Formula & Space group & Case & Method & Remark & E_form [eV per atom] & measured \\
\hline
GdScO3 & P3m1 & - & DFT (PBEsol) & - & -3.52 & - \\
Hg3SeTe2 & P-3m1 & - & DFT (PBEsol) & - & -0.06 & - \\
orthorhombic ordered Ta0.5Nb0.5N & Ama2, #40 & - & DFT (PBE) & - & -1.17 & - \\
orthorhombic RbCaBr2I & Pmma, #51 & - & PBEsol+D3(BJ) & - & -2.11 & - \\
monoclinic MnGaSe2Br & P2/m, #10 & - & MACE-MPA-0 (machine-learned potential) & not the ground state & -0.41 & - \\
tetragonal ordered SrZr0.5Ti0.5O3 & P4mm, #99 & - & DFT (r2SCAN) & doubtful: it includes the strain energy of another functional's geometry & -3.53 & - \\
monoclinic ordered Sn0.5Ge0.5Sb4Se7 & P2/m, #10 & - & DFT (LDA) & - & -0.25 & - \\
rhombohedral ordered GaTe0.5S0.5 & R-3m, #166 & - & DFT (LDA) & doubtful: it includes the strain energy of another functional's geometry & -0.36 & - \\
tetragonal TaSbS5 & I4mm, #107 & - & DFT (PBEsol) & - & -0.16 & - \\
Ni3Ag3Sn2 & Pm & - & DFT (r2SCAN) & - & 0.07 & - \\
tetragonal ordered W0.5Mo0.5O3 & P4mm, #99 & - & DFT (PBEsol) & - & -2.10 & - \\
trigonal IrCoNiAl3 & P3m1, #156 & - & DFT (r2SCAN) & doubtful: it includes the strain energy of another functional's geometry & -0.77 & - \\
ZnTe & P63mc & started as P63mc (form 1) & AM05 & - & -0.28 & ZnTe (cubic, F-43m): formation enthalpy -120 kJ/mol \\
Li2TaSbO6 & R3 & - & TPSS & doubtful: it includes the strain energy of another functional's geometry & -2.23 & - \\
orthorhombic Pb2YInSe5 & Cmc2_1, #36 & - & DFT (PBEsol) & - & -0.89 & - \\
ScGaN2 & Fd-3m & - & PET-OMAD-S (machine-learned potential) & - & -1.11 & - \\